1. PbZrO₃(001) [Pbam] on CaS(100) [Fm-3m]: r2SCAN+rVV10 with HSE06 band edges ΔE_v (PbZrO₃ relative to CaS) -0.798 eV, ΔE_c (PbZrO₃ relative to CaS) -0.660 eV